Formula, Symmetry, System, Functional, Remark, Result
(11-20)-oriented AgCuAl4 surface, "P3m1, no. 156", 8.5 Å film, r2SCAN meta-GGA, -, surface energy 1.1 J/m2
TiVSi4, C2/m, -, DFT (PBEsol), -, enthalpy of formation -0.5 eV atom⁻¹
BaSr2Au3Zn6Ga3, "Fmm2, no. 42", -, r2SCAN meta-GGA, -, mean density of states in a window of roughly ±0.4 eV centred on EF 0.439 states/eV per atom; mixing energy relative to BaAuZn2Ga and SrAuZn2Ga in the I4mm structure 1.679 meV/atom
HfZr2Zn3, P4/mmm, "(110) surface, 11.6 Å film", vdW-DF-C09, -, mean density of states in a window of roughly ±0.2 eV centred on EF 0.870 states/eV per atom
(110)-oriented Y3PdZn2 surface, "P4/mmm, no. 123", 9.9 Å film, HSE06 hybrid DFT, -, mean density of states in a window of roughly ±0.2 eV centred on EF 0.683 states/eV per atom
(100)-oriented ZrAsS surface, "Immm, no. 71", 5.4 Å film, HSE06 hybrid DFT, doubtful, mean density of states in a window of roughly ±0.2 eV centred on EF 0.278 states/eV per atom
(110)-oriented Hf3MoRu2 surface, "P4/mmm, no. 123", 11.4 Å film, optB88-vdW, -, mean density of states in a window of roughly ±0.2 eV centred on EF 0.975 states/eV per atom
Al6N3P2As, "Pm, no. 6", "point defect N_P[0] (site 1 of 2), 24-atom cell", HLE17, -, calculated width of the largest electronic gap close to EF 0.511 eV; calculated ε(lowest unoccupied) − ε(highest occupied) 0.511 eV